First-principles data

PBE+D3 run on MgZn5O6 (P3m1), +1% biaxial strain in the (0001) plane (remark: doubtful: the differences between the cells may be largely numerical noise or rounding) finished: conduction-band effective mass = 0.20 m₀
PBEsol run on Ta₂SrBa₃O₉ (P-3m1), biaxially strained by -0.8% in the (11-20) plane finished: conduction-band effective mass = 0.67 m₀
r2SCAN run on titanium orthosilicate (Cmmm) finished: conduction-band effective mass = 0.91 m₀
revPBE+D3(BJ) run on Zn6S2Se3Te (P3m1), +4.5% shear strain between [0001] and [1-100] finished: conduction-band effective mass = 0.13 m₀